First-principles data

Q: What does PET-OMat-S (machine-learned potential) give for HfSc2Zn3 (P4/mmm)?
A: The formation energy from the elements is -0.3 eV/atom.

Q: What does MACE-MPA-0 (machine-learned potential) give for Ti2MnPt2CuGa2 (P-4m2)?
A: The formation energy from the elements is -0.6 eV/atom.

Q: What does SevenNet-0 (machine-learned potential) give for Bi2SbTe3 (P-3m1) (remark: doubtful: it includes the strain energy of another functional's geometry)?
A: The formation energy from the elements is -0.2 eV/atom.

Task: estimate the r2SCAN+rVV10 result for Tl2SnF2Cl4 (C2/m).
Answer: formation energy from the elements -1.7 eV/atom

Q: What does MACE-MPA-0 (machine-learned potential) give for ZrTa4Mo (Amm2)?
A: The formation energy from the elements is 0.0 eV/atom.

Q: What does hybrid DFT (HSE06) give for ordered Nb2.5Ta0.5W2 (P4/mmm)?
A: The formation energy from the elements is 0.0 eV/atom.

Q: What does DFT (LDA) give for C4H7N3Se2 (P2_1/c) (remark: doubtful: it includes the strain energy of another functional's geometry)?
A: The formation energy from the elements is -0.1 eV/atom.

Q: What does DFT (r2SCAN) give for Y3Ni2ZnAl3 (P-62m)?
A: The formation energy from the elements is -0.5 eV/atom.

Q: What does r2SCAN+rVV10 give for C15 lanthanum dialuminide?
A: The formation energy from the elements is -0.6 eV/atom.
As measured, LaAl2 (Fd-3m) has a formation enthalpy of -36 kcal/mol, or -0.52 eV/atom (298 K).

Task: estimate the DFT (r2SCAN) result for Cd5OS4 (I-4m2).
Answer: formation energy from the elements -0.8 eV/atom

Q: What does OFR2 give for La4AsSe3 (R-3m) (remark: doubtful: it includes the strain energy of another functional's geometry)?
A: The formation energy from the elements is -2.1 eV/atom.

Q: What does r2SCAN+D3(BJ) give for Sr2CaI6 (C2/m)?
A: The formation energy from the elements is -2.2 eV/atom.

Q: What does optPBE-vdW give for LaPdSn2 (P4/nmm) (remark: doubtful: it includes the strain energy of another functional's geometry)?
A: The formation energy from the elements is -0.6 eV/atom.

Task: estimate the hybrid DFT (HSE06) result for Pb3HfMn2O9 (P-3m1).
Answer: formation energy from the elements -1.8 eV/atom

Task: estimate the WC result for Ti2TaFe (P4/mmm) (remark: doubtful: it includes the strain energy of another functional's geometry).
Answer: formation energy from the elements -0.2 eV/atom

Q: What does DFT-PBEsol give for YHfTi2N4 (P2/m)?
A: The formation energy from the elements is -1.9 eV/atom.

Task: estimate the DFT (LDA) result for Ge3Sn2C3 (P-6m2) (remark: doubtful: it includes the strain energy of another functional's geometry).
Answer: formation energy from the elements 1.8 eV/atom

Q: What does r2SCAN+D3(BJ) give for NbPtS2Se2 (Pm) (remark: doubtful: it includes the strain energy of another functional's geometry)?
A: The formation energy from the elements is -0.7 eV/atom.

Task: estimate the SevenNet-0 (machine-learned potential) result for ZrNiAgSi2 (I-4m2).
Answer: formation energy from the elements -0.4 eV/atom

Task: estimate the DFT-PBEsol result for Hf3VCo2Ge3 (Amm2).
Answer: formation energy from the elements -0.7 eV/atom

Task: estimate the MACE-MPA-0 (machine-learned potential) result for ordered K0.5Li1.5S (R-3m).
Answer: formation energy from the elements -1.2 eV/atom

Task: estimate the MACE-MPA-0 (machine-learned potential) result for CrPd2Au6 (C2/m).
Answer: formation energy from the elements 0.0 eV/atom

Q: What does SevenNet-l3i5 (machine-learned potential) give for K2PbZn2S4 (C2/m)?
A: The formation energy from the elements is -0.9 eV/atom.

Task: estimate the rSCAN result for SrPbCu4O6 (C2/m) (remark: doubtful: it includes the strain energy of another functional's geometry).
Answer: formation energy from the elements -1.2 eV/atom